Calculated properties

fragmentation of adsorbed CH2C(CH)CH2 into CH2CCH and CH2 adspecies on Al-terminated Ni2Al3(10-11); RPBE//rev-vdW-DF2; forward activation barrier from the adsorbed reactant 1.72 eV
clean (111) surface of rhodium, band of the antisymmetric Rh-C stretch of C bonded to O and three Rh (mixed with the skeletal bend at C bonded to O and three Rh; one mode per cell) at the reacting site after the step Ni(CO)4 → Ni(CO)3* + CO*, simulation cell of 1.0 nm²; r2SCAN+rVV10 (remark: such values missed their lab check in r2SCAN+rVV10; the product may have lower forms); harmonic normal-mode frequency 304 cm^-1
O vacancy in the vicinity of the a-Al2O3/a-ZrO2 interface, at a depth of 5.2 Å in amorphous Al2O3 from interface 1, 3-fold coordinated by Al; HSE06 hybrid DFT (remark: one site in one model; this method missed its lab check); A_iso(27Al) of the atom with the highest spin population, q = +1 397.7 MHz
α-cristobalite SiO2(101) with 4.9 single silanols per nm², reaction O-H* + AlMe2Cl → O-AlMe2* + HCl (first ligand exchange), 1.63 nm² cell; r2SCAN+rVV10; new Al-O bond length in the product 1.75 Å
iridium(111) carrying a quarter monolayer of oxygen in fcc hollows, (2×2), band of the C-H stretch of CH bonded to two C and Ir (the higher in wavenumber of 2 such; 4 modes per cell) at the reacting site after the step RuCp2 → Ru(C5H5)* + C5H5*, simulation cell of 1.0 nm²; r2SCAN+rVV10 (remark: not checked against measurements; the product may have lower forms); IR band intensity per simulation cell (electric field along the surface normal) 1.6 km/mol
6L WSe2 (AbA BcB AbA BcB CaC AbA), stacking sequence read from the bottom up, capital letters denote anions; rev-vdW-DF2 (remark: not checked against measurements); vacuum-aligned VBM (upper-side vacuum) -5.166 eV; conduction band minimum relative to the top vacuum level -4.155 eV
amorphous InGaZnO_x (In/Ga/Zn molar ratio 2/1/3), nearest metal to an H on metal at interstitial H (charge -1); LAK on r2SCAN geometries (remark: such values missed their lab check; a learned potential made the glass; some sites include a lasting rearrangement of the glass; most sites probably have a lower form); ⁷¹Ga QCC magnitude (C_Q), avg. of 5 sites where the metal is Ga 14.8 MHz; absolute ⁷¹Ga C_Q (lowest of 5 sites where that metal is Ga) 8.5 MHz; highest gallium-71 quadrupolar coupling magnitude C_Q across 5 sites where the atom is gallium 26.4 MHz; 1σ variability of the ⁷¹Ga QCC magnitude (C_Q) among 5 Ga sites 7.2 MHz
loss of H⁺ and H2O from the neutral complex [Zr(C3H2O4)2(H2O)4] to form [Zr(C3H2O4)2(OH)(H2O)2]⁻ in water, ligand, in any protonation state: malonate; ωB97M-V/SMD//B3LYP-D4 with no outer waters and a literature proton hydration energy (remark: this method missed its lab check; the method's mean absolute error on like measurements is 4.1 log units); pKa value at 25 °C -2.4; standard reaction free energy ΔG° at 25 °C -13.5 kJ mol⁻¹
amorphous InGaZnO4 quenched at 270 K/ps, O atom (neighbours Ga at 1.86 Å (which has 4 O), Zn at 2.01 Å (4 O), Zn at 2.06 Å (4 O), In at 2.43 Å (4 O); 5.17 Å from the defect) at an O vacancy holding one H (charge 0; as H on metal; the missing O was bonded to 2 In and 2 Zn; nearest metals Zn at 1.7 Å, Zn at 1.8 Å, Ga at 2.7 Å, In at 2.7 Å and Ga at 3.3 Å); LAK on r2SCAN geometries (remark: not checked against measurements; a learned potential made the glass; it may ionize in a larger cell; this form is never the stable one in HSE06); isotropic hyperfine interaction constant of the ¹⁷O nucleus -97.0 MHz; ¹⁷O HFC tensor principal value of least magnitude -86.0 MHz; ¹⁷O hyperfine principal value (intermediate in magnitude) -86.0 MHz; principal ¹⁷O hyperfine coupling constant of largest magnitude -118 MHz
a 6-atom Mg cluster on hydroxylated monoclinic HfO2(-111), with 2.3 terminal OH and 2.3 bridging OH per nm², unreacted with the surface; rev-vdW-DF2 (remark: the same calculation in r2SCAN+rVV10 missed its lab check; the flat form isn't level); energy of the non-flat (heaped or upright) geometry referenced to the flat-lying geometry -0.27 eV
clean TiN(100) surface, C atom (bonded to 3 F, and to Ti of the surface) of intact adsorbed CF3, surface coverage 0.86 nm⁻²; r2SCAN+rVV10; smallest bond length d(C–F) 1.35 Å; largest bonded C–F distance 1.52 Å; length of the C-Ti bond to the substrate 2.27 Å; z coordinate relative to the highest non-hydrogen atom of the slab without adsorbate 2.1 Å
TaN(001)/a-SiO2/TaN(001) MIM structure with 4.0 added oxygen atoms per nm², O atom (bonded to 1 Si at 1.64 Å and 1 Ta at 1.91 Å with an angle of 134°; 2.5 Å from the defect's centre; 2.0 Å into the amorphous SiO2 from the electrode's outer plane) at an O vacancy (3.9 Å into the amorphous SiO2 from the electrode's outer plane) in a stack; r2SCAN ΔSCF (remark: atoms' shifts narrowly missed their lab check; one small model of the interface; the oxide's binding energies are probably too high); O 1s BE (vs. EF, calibrated to one measured line) 531.12 eV
hexagonal lanthanum(III) oxide (P-3m1, trigonal), Y_La-Al_La, charge -1, spin 1/2, about Cs symmetry, nucleus: La with 7 O at 2.34 to 2.74 Å, 6.64 Å from the atom with the most spin, mean of 2 alike; HSE06 hybrid DFT; Voronoi atomic spin population ρ 0.004 electrons; d-projected spin magnetization within the atom's PAW sphere 0.002 electrons; Nf↑ − Nf↓ in the atom's PAW sphere 0.001 electrons
Si₂Ge-back-bonded Ge dangling bond near the interface of SiO2 with strain-free Si0.5Ge0.5(001), 1.4 Å into the Si0.5Ge0.5 from interface 1, total charge 0, reaction: Ge-H + H2O → Ge-OH + H2; HISS (remark: one path at one site in one model; not checked against measurements); initial-state energy relative to the isolated neutral passivated site and gas-phase H2O 0.11 eV; relative energy of the transition structure (zero: neutral passivated defect alone + gaseous H2O) 2.02 eV; ΔE of the final state (reference: passivated site alone at q = 0 and free H2O) 0.65 eV
one Si atom on free-standing monolayer h-BN with a four-atom hole (one B and its three neighbours); HSE06-D3(BJ) on r2SCAN+rVV10 geometries (remark: barely checked against measurements); E(host) + E(free atom) − E(host + atom) at the lowest-energy site 2.84 eV; deepest-site energy referenced to an adatom on the defect-free sheet -2.06 eV
F-covered 4H-SiC(11-20) (bare starting surface, 7.5 F nm⁻²), cell area 1.07 nm²; r2SCAN+rVV10 (remark: this method missed its lab check on level shifts); valence-band maximum (VBM) of the upper half-slab on the absolute vacuum scale -7.19 eV; LUMO level of the upper half of the slab relative to vacuum -5.90 eV
elemental silicon, Pt_Si-Al_Si, minimum-energy configuration at every charge state; HSE06 hybrid DFT; formation enthalpy change ΔHf of the defect (q = +1, EF = E_VBM) at -1.5% hydrostatic volumetric strain 33 meV; formation enthalpy change ΔHf of the defect (q = +1, EF = E_VBM) at +1.5% hydrostatic volumetric strain -33 meV; ΔEf at -2% biaxial strain in the (001) plane, lowest-energy defect orientation, q = +1, EF = E_VBM 120 meV; ΔEf at +2% biaxial strain in the (001) plane, lowest-energy defect orientation, q = +1, EF = E_VBM 86 meV; formation energy at -1% strain under [110] uniaxial stress relative to the unstrained crystal, charge state +1, energetically most favourable orientation, Fermi level at the valence band maximum 75 meV; formation energy at +1% strain under [110] uniaxial stress relative to the unstrained crystal, charge state +1, energetically most favourable orientation, Fermi level at the valence band maximum 15 meV
intermediate in the aqueous cleavage of the Sn-N bond of Sn(OH)3-NHSn(OH)3 (a cluster model of the oxidised surface of a nitride of Sn) by HF, 3 further explicit waters, etchant at 1 mol/L, a path on which the metal first binds the new group; at this point: with the bond whole and a new group other than water on the metal; ωB97M-V/SMD//B3LYP-D4; Wiberg bond order between the central Sn and the leaving N 0.52
one Rh solute atom at a substitutional site 3.4 Å under the FM Ni(100) surface; rev-vdW-DF2 (remark: this method missed its lab check on pure metals); substitution energy ΔE_sub (Rh source: solid Rh, Ni sink: bulk ferromagnetic Ni) 0.15 eV; segregation energy relative to the equivalent site 5.2 Å below the surface (negative if this site is favored) 0.00 eV
reaction of OH⁻(aq) with the low-k SiOCH model cluster Si(OH)3-CH3 that cleaves the Si–C bond, 2 additional explicit water molecules, 1 M etchant, associative mechanism; PBE0-D3(BJ)/SMD//B3LYP-D4 (remark: this method missed its lab check; B3LYP-D4 and ωB97M-V disagree, so the saddle may be misplaced); Gibbs free energy of activation ΔG‡ at 25 °C for the greatest climb from the reactants or any previously reached minimum 126.9 kJ mol⁻¹; base-10 logarithm of the per-bond Eyring rate in s⁻¹ at 25 °C and an etchant concentration of 1 mol L⁻¹ -9.4
amorphous InGaZnO_x (In/Ga/Zn molar ratio 1/3/2), O atom (bonded to 2 Ga and 2 Zn; to 1 Ga and 3 Zn without the defect; 1.65 Å from the defect) at an O vacancy with one H 3.9 Å away (charge -1; as H on metal; the missing O was bonded to 1 Ga and 3 Zn; the metals nearest to the vacant site are Ga at 1.6 Å, Zn at 1.6 Å, Ga at 2.0 Å, Ga at 3.2 Å and Ga at 3.3 Å); r2SCAN meta-GGA (remark: such values missed their lab check; a learned potential made the glass; it may ionize in a larger cell; metals trap two of the electrons, and in HSE06 such forms are almost never as stable as charge +1; the sign means little, as η is near 1); C_Q(¹⁷O) 2.73 MHz; EFG asymmetry parameter η 0.92
InN(0001) with H background coverage around the reaction site, reaction N2H4(g) + CH3* → N2H3* + CH4(g) (exchange with a surface group; the molecule's H atom bonds to the surface group's C atom, and the rest of the molecule stays on the surface) at a surface In atom, 3/4 ML H, with an H-terminated In neighbour, 1.30 nm² supercell; transition-state theory on r2SCAN+rVV10 (remark: not checked against measurements); log10 r (r in s⁻¹ per free site), from the gas phase at 1 Torr and 550 °C 3.3; log10 r (r in s⁻¹ per free site), from the gas phase at 1 Torr and 700 °C 3.0; log₁₀ of the first-order rate constant for reaction from the adsorbed state, in s⁻¹, at 400 °C 3.5; log₁₀ of the first-order rate constant for reaction from the adsorbed state, in s⁻¹, at 550 °C 5.1; log₁₀ of the first-order rate constant for reaction from the adsorbed state, in s⁻¹, at 700 °C 6.3
a-Ga-Zn-O (cation ratio Ga:Zn = 1:2), Zn atom (bonded to 4 O; 3.39 Å from the defect) at interstitial H (charge -1; as H on metal; nearest metals Zn at 1.7 Å, Ga at 1.7 Å, Zn at 2.7 Å, Zn at 3.0 Å and Zn at 3.1 Å); LAK on r2SCAN geometries (remark: such values missed their lab check; a learned potential made the glass; usually not the lowest form at this charge); C_Q(⁶⁷Zn) 23.8 MHz
Co(CO)4* → Co(CO)3* + CO* on the (110) face of CoAl, Al/Co-terminated, with 2.2 CH3CH(CH2)CH3 nm⁻² preadsorbed, A = 0.91 nm²; r2SCAN+rVV10//rev-vdW-DF2 (remark: the same calculation in rev-vdW-DF2 missed its lab check on clean surfaces' barriers; it may split as it lands; the slab's lower magnetic state isn't used); forward activation barrier from the adsorbed reactant 0.01 eV